DFT results

Q: What does ωB97M-V/SMD//B3LYP-D4 with no outer waters give for the aqueous [V(H2O)6]³⁺ ion (octahedral, S = 1)?
A: The lowest Wiberg index between vanadium and an aqua ligand is 0.39 and the highest WBI among the V–H2O bonds is 0.40.

Q: What does RPBE//r2SCAN+rVV10 give for the reaction O-H* + O-SiHCl2* → (O)2SiHCl* + HCl (later ligand exchange; following O-H* + SiHCl3 → O-SiHCl2* + HCl; the grafted Si is bonded to one O of the surface) on amorphous InGaZnO4 with an areal OH density of 6.9 groups/nm² (slab model with a 1.16 nm² lateral cell) (remark: r2SCAN+rVV10 missed its lab check on barriers; may be largely strain; one patch of a glass that a learned potential made; the saddle covers only part of the step)?
A: The activation energy barrier (E_a) is 0.81 eV and the barrier for the back reaction of the adsorbed products is 0.86 eV.

Q: What does PBE0-D3(BJ)/SMD//B3LYP-D4 with no outer waters give for the aqueous conversion of [Ga(C6H4O2)2(H2O)]⁻ (trigonal bipyramidal, singlet, ligand bound by 4 phenolic O) to [Ga(C6H4O2)2]⁻ (tetrahedral, singlet, ligand bound by 4 phenolic O) (balanced by liquid water; ligand, in any protonation state: catecholate) (remark: not checked against measurements)?
A: The standard Gibbs free energy change at 25 °C is -0.6 kJ/mol.

Q: What does transition-state theory on optB88-vdW//r2SCAN+rVV10 give for the reaction SiCl4 → SiCl3* + Cl* on bare Si0.5Ge0.5(100), with buckled dimers (p(2×2)) (1.22 nm² cell, gas at 10 Pa) (remark: r2SCAN+rVV10 missed its lab check on sticking probabilities; a lower path may exist; one random arrangement of the alloy; the saddle covers only part of the step; with estimated vibrations)?
A: The Arrhenius activation energy of the reaction from the adsorbed state at 250 °C is 0.47 eV, the decadic logarithm of the rate coefficient in s⁻¹ for reaction out of the adsorbed state at 250 °C is 8.2, the log10(k_rev/s⁻¹) at 250 °C is -4.6 and the log10 of the reaction probability at 250 °C is -3.1.

Task: estimate the ωB97M-V//ωB97X-D3(BJ) result for e + SnBrI3 → I + SnBrI2+ + 2e (dissociative ionization, gas phase) (remark: not checked against measurements).
Answer: thermodynamic threshold energy at 0 K 10.11 eV

Task: estimate the RPBE ΔSCF on r2SCAN+rVV10 geometries result for a surface Rh atom (bonded to 9 Rh, and to Cl and Si of the adsorbate; 0.1 Å above the adsorbate-free surface's top heavy atom) beside intact adsorbed SiCl2 on clean Rh(111) surface (1.01 nm⁻² coverage) (remark: its lab check passed, but had no case like this; at best metastable, as a reacted form is lower).
Answer: E_B(Rh 3d5/2) (E_F = 0, calibrated to one experimental line) 306.92 eV and rhodium 3d5/2 core-electron binding energy shift (ΔCEBE) from the same level in the substrate -0.30 eV

Task: estimate the GGA-PBEsol result for Cr on Sc's site in L12 Al3Sc (Pm-3m) (remark: not checked against measurements).
Answer: isotropic elastic dipole (positive for lattice expansion) -4.9 eV

Task: estimate the ωB97X-D3(BJ) result for the gas-phase insertion Si(CH3)4 + SiH2 → CH3SiH2Si(CH3)2CH3.
Answer: ΔS‡ (298 K, 1 bar, singlet path, vs. separated reactants) -153.7 J/(mol K) and zero-point energy correction to the activation enthalpy from separated reactants (singlet pathway) 13.2 kJ/mol

Q: What does r²SCAN give for N on O's site in amorphous In-Ga-Zn oxide (In:Ga:Zn = 1:4:1) (charge -1, as a nitride ion, with N bonded to Ga at 1.85 Å, Ga at 1.87 Å, Zn at 1.99 Å, Ga at 2.00 Å) (remark: a learned potential made the glass)?
A: The harmonic frequency of the defect's highest localized mode with the host clamped is 773 cm^-1 and the net charge on that N (Bader partitioning) is -1.61 e.

Q: What does harmonic transition-state theory on RPBE//rev-vdW-DF2 give for the dissociation of adsorbed Si2H6 to adsorbed SiH3SiH2 and H on Ir(111) with 3.1 preadsorbed acetylacetonate ligands per nm² (1.61 nm² cell, acac: acetylacetonate) (remark: the layer has a lower arrangement that the search missed; the barrier may be too high, as the path starts above the reactants' lowest state; the layer rearranges into a higher form than its reference, and a lower one may exist; the search may have missed a lower arrangement of the layer; the saddle is mainly another motion than the bond's breaking)?
A: The log10 of the unblocked reaction probability per gas-surface encounter at 300 °C (no blocking by the layer) is -19.6.

Task: estimate the rev-vdW-DF2 result for Ru(10-15) with adsorbed CH3CH(CH3)CH(CH3)CH3 (remark: this method missed its lab check).
Answer: binding energy to the surface (negative if bound) -0.91 eV and formation energy relative to CH4(g) and H2(g) 2.26 eV

Q: What does GGA-PBEsol give for interstitial carbon at the (011) twin boundary in NiSi (MnP structure type) (solute concentration at the boundary of 1 atom/0.66 nm²) (remark: not checked against measurements)?
A: The segregation energy at the most stable site, relative to an interstitial site in bulk NiSi (negative = favourable) is -0.66 eV.

Q: What does r²SCAN give for an O atom (neighbours Ga at 1.89 Å (which has 3 O), Ga at 1.91 Å (4 O), Zn at 2.07 Å (4 O), In at 2.48 Å (6 O); 3.22 Å from the defect) at an O vacancy (charge +1; the missing O was bonded to 2 Ga and 1 Zn; nearest metals Ga at 1.7 Å, Zn at 2.9 Å, Ga at 3.0 Å, Ga at 3.1 Å and Ga at 3.3 Å) in amorphous In-Ga-Zn oxide (In:Ga:Zn = 1:3:2) (remark: a learned potential made the glass; this form is never the stable one in HSE06)?
A: The site-projected s spin magnetisation (PAW sphere) is 0.006 electrons and the n_p↑ − n_p↓ within the atomic PAW sphere is 0.048 electrons.

Task: estimate the ωB97M-V//ωB97X-D3(BJ) result for the reaction PtI(g) → Pt(g) + I(g) (remark: not checked against measurements; includes a large, rough spin-orbit shift; a ground state's spin is unsure).
Answer: ΔE_diss(0 K) 2.51 eV

Q: What does r²SCAN give for Al on Ge's site next to a vacancy of O in rutile GeO2 (P42/mnm) (charge +1)?
A: The Bader charge on a single Ge atom at 3.0 Å from the defect centre is 2.50 e, the q_Bader(O) averaged over 2 atoms 3.5 Å from the defect center is -1.27 e, the Bader charge on a single Ge atom at 3.6 Å from the defect centre is 2.59 e, the Bader charge on a single O atom at 3.7 Å from the defect centre is -1.27 e, the Bader charge on a single O atom at 4.2 Å from the defect centre is -1.30 e and the Bader charge on a single O atom at 4.7 Å from the defect centre is -1.31 e.

Q: What does PBE0-D3(BJ)//ωB97X-D3(BJ) give for the gas-phase dissociation RuCp(dmpd) → Ru(dmpd) + Cp (dmpd: 2,4-dimethylpentadienyl) (remark: not checked against measurements)?
A: The ΔE_diss(0 K) is 5.25 eV.

Task: estimate the RPBE on rescaled rev-vdW-DF2 geometries result for substitutional Ru at a site 1.9 Å below the Pd(100) surface (remark: the same calculation in rev-vdW-DF2 missed its lab check on pure metals).
Answer: E_sub (Ru replacing Pd, solid Ru and Pd as references) 0.51 eV and E_seg (vs. equivalent site 3.9 Å deep, negative when this site is preferred) 0.01 eV

Task: estimate the PBEsol on HSE06 geometries result for Cl at the N position (Cl_N) in wurtzite aluminum nitride (charge +1, spin 1/2, about Cs symmetry, nucleus: Al with 4 N at 1.87 to 1.90 Å, 3.32 Å from the atom with the most spin) (remark: the isotropic part lacks core polarization).
Answer: isotropic ²⁷Al HFCC 53.4 MHz and axial hyperfine coupling constant b of ²⁷Al with A∥ = a + 2b 1.16 MHz

Q: What does HSE give for polar orthorhombic (Pca21) ZrO2 with Zn on 3.12% of the cation sites and Mo on 3.12% of the cation sites (stress-free, one quasi-random Zr30ZnMoO64 cell) (remark: not checked against measurements)?
A: The bulk modulus K (VRH) is 169 GPa and the G_VRH is 91 GPa.

Task: estimate the r²SCAN result for an O atom (bonded to 3 Ga and 1 Zn; 3.76 Å from the defect) at interstitial H (charge -1; as H on metal; nearest metals In at 1.9 Å, In at 2.0 Å, Ga at 2.8 Å, Ga at 3.0 Å and In at 3.3 Å) in In-Ga-Zn oxide (amorphous, 2:2:1 metal atomic ratio) (remark: not checked against measurements; a learned potential made the glass; usually not the lowest form at this charge; without the cell's charged background, about 0.2 eV higher per unit of positive charge; with the core hole its sign may differ).
Answer: O 1s BE shift (initial state only) vs. mean O BE of the defect-free film 0.81 eV and O 1s binding energy shift without final-state effects, relative to the same atom in the absence of the defect 0.10 eV

Q: What does a collision-limit estimate on CCSD(T)//PBE0-D3(BJ) with Lindemann falloff give for the gas-phase reaction SiH3OC(CF3)(CHC(CF3)(O)) → SiH2OC(CF3)(CHC(CF3)(O)) + H (remark: not checked against measurements)?
A: The common logarithm of an upper bound to k in s⁻¹ at 300 °C, N2 bath gas at 100 Pa is 0.2.

Task: estimate the ωB97X-D3(BJ) result for the transition state of the gas-phase protolysis Ni(CH2CHCH2)Cp + HCOOH → Ni(HCOO)Cp + CH3CHCH2 (triplet PES).
Answer: interatomic distance R(H-C) of the incipient bond 1.51 Å and Mayer bond order of the developing hydrogen–carbon bond 0.41

Q: What does HSE06-D3(BJ)//r2SCAN+rVV10 give for (1-ethyl-1,4-cyclohexadiene)(ethylbenzene)ruthenium adsorbed on a-HfO2 slab with 6.7 surface OH per nm² (1.19 nm² of surface per supercell) (remark: not checked against measurements; crowded by its periodic images; one patch of a glass that a learned potential made)?
A: The adsorption energy of the intact molecule, negative when bound is -1.64 eV.

Task: estimate the optB88-vdW//rev-vdW-DF2 result for the reaction SiBr2Cl* → SiBrCl* + Br* on Si-terminated ZrSi2(021) (axes c < a < b) (remark: the same calculation in rev-vdW-DF2 missed its lab check).
Answer: forward barrier E_a,fwd, referenced to the adsorbed reactant 0.17 eV

Q: What does LDA give for a superlattice of alternating (110) layers of rock-salt MgO and BeO (7 and 1 cation planes in turn, stress-free, space group Pm, pseudocubic axes a ≤ b) (remark: the same calculation in r2SCAN+rVV10 missed its lab check)?
A: The soft-mode frequency along the a axis is 419 cm^-1, the soft-mode frequency along the b axis is 419 cm^-1, the soft-mode frequency ω_s in the c direction is 407 cm^-1, the fraction of the a-axis ionic permittivity due to the soft mode is 0.22, the soft-mode fraction of the ionic dielectric constant along b is 0.22 and the Δε_soft/ε_ion along c is 0.61.

Task: estimate the PBEsol ΔSCF on r2SCAN+rVV10 geometries result for a surface Cu atom (bonded to 9 Cu, and to Mo of the adsorbate; 0.1 Å below the adsorbate-free surface's top heavy atom; one of 2 alike) beside the adsorbed product of the step MoO2Cl* → MoO2* + Cl* (earlier: MoO2Cl2 dissociates at its bond to Cl) on clean Cu(111) surface (1.14 nm⁻² coverage) (remark: its lab check passed, but had no case like this; the product may have lower forms).
Answer: E_B(Cu 2p3/2) (E_F = 0, calibrated to one experimental line) 932.95 eV and copper 2p3/2 core-electron binding energy shift (ΔCEBE) from the same level in the substrate 0.14 eV

Q: What does transition-state theory on r2SCAN+rVV10 (no better than guessing on published processes) give for the initial uptake of AsH3 with no inhibitor on Si(100) (bare, buckled dimers, p(2×2)) vs. Al2O3 (amorphous, 7.2 OH nm⁻²) (precursor gas at 10 Pa) (remark: this method missed its lab check on sticking probabilities; first steps on ideal surfaces, not a film's selectivity; one patch of a glass that a learned potential made; the limits are for a further step that takes 1 s or no time; the slab has a lower form; this approach missed its lab check on selectivity; uptake on Al2O3 may be too low)?
A: The lower bound for the base-10 logarithm of the ratio of uptake rates on clean, unterminated Si versus Al2O3 at 400 °C is 9.3, the lower bound for the base-10 logarithm of the ratio of uptake rates on clean, unterminated Si versus Al2O3 at 500 °C is 7.5, the lower bound for the base-10 logarithm of the ratio of uptake rates on clean, unterminated Si versus Al2O3 at 600 °C is 5.2, the upper bound on log10 of the ratio of the uptake rate on bare Si to that on Al2O3 at 400 °C is 16.5, the upper bound on log10 of the ratio of the uptake rate on bare Si to that on Al2O3 at 500 °C is 15.5 and the upper bound on log10 of the ratio of the uptake rate on bare Si to that on Al2O3 at 600 °C is 16.1.

Task: estimate the PBEsol on r2SCAN geometries result for Na_i in Si-rich a-SiN:H with 13 at.% H (charge state q = +1, electron chemical potential at midgap, average over the cells' most stable sites) (remark: not checked against measurements; the glass is a bond-switching model).
Answer: insertion energy relative to bulk Na -0.78 eV and E_sol (ref. free Na atom) -1.93 eV

Task: estimate the r2SCAN on HSE06 geometries result for N at the O position (N_O) in B1 magnesia (charge +1, spin 1, about D3d symmetry, nucleus: N with 6 Mg at 2.22 Å, part of the defect and with the most spin) (remark: in a test radical the isotropic part was over 25% off the all-electron value).
Answer: ¹⁴N isotropic hyperfine coupling constant 30.3 MHz and b(¹⁴N) in A∥ = a + 2b -17.8 MHz

Task: estimate the RPBE//rev-vdW-DF2 result for the surface ring cyclo[CH(SiCl)CHCHCHCH] on Si-terminated IrSi(011) (in the setting with b < a < c) (remark: the same calculation in rev-vdW-DF2 missed its lab check).
Answer: E_form using HCl, SiH4, CH4 and H2 gases as references 5.06 eV

Task: estimate the RPBE on r2SCAN geometries result for the Si vacancy at the (110) stacking fault in tungsten disilicide (I4/mmm) (fault vector 1/4[1-11]) (remark: not checked against measurements).
Answer: E_seg at the site nearest the fault plane, negative for binding -0.707 eV

Q: What does transition-state theory on optB88-vdW//r2SCAN+rVV10 give for the reaction EtSH → SEt* + H* (by S-H scission, opening one of the surface's Si-O bonds; EtSH = ethanethiol) on a-SiO2 slab with 4.1 surface OH per nm² (1.45 nm² surface unit cell, gas-phase pressure of 10 Pa) (remark: r2SCAN+rVV10 missed its lab check on sticking probabilities; a lower path may exist; one patch of a glass that a learned potential made; the product can fall back, so it assumes a further step that takes 1 s; the slab has a lower form; with estimated vibrations)?
A: The log10 of the net turnover frequency in s⁻¹ at 150 °C, neglecting competing reactions is -14.1, the log10 of the net turnover frequency in s⁻¹ at 250 °C, neglecting competing reactions is -14.0, the log10 of the net turnover frequency in s⁻¹ at 350 °C, neglecting competing reactions is -14.0 and the log10 of the net turnover frequency in s⁻¹ at 450 °C, neglecting competing reactions is -13.9.